Computed values

chlorinated monoclinic HfO2(-111) (2.3 terminal Cl nm⁻², 6.9 bridging Cl nm⁻²), one impact of a neutral 15 eV Ar atom, incidence angle 0° from the normal, aiming point displaced 0.1 Å from the centre of the widest gap between the outermost atoms, closest approach of the incident line 0.14 Å to O 0.6 Å down and 1.89 Å to Hf 0.1 Å down from the top, substrate temperature 0 K by r2SCAN molecular dynamics (remark: not checked against measurements; the total energy wasn't well conserved; one trajectory, not a mean) -> kinetic energy of the scattered Ar 1.68 eV, retained energy fraction of reflected Ar 11.2 %